First-principles data

compound, symmetry, system, theory, remark, effective formation energy at 300 °C and exact stoichiometry [eV]
MoSi2, I4/mmm, Si on Mo's site paired with one Mo vacancy, RPBE, the same calculation in r2SCAN missed its lab check on diffusion in compounds; may not be converged with the cell's size, 5.39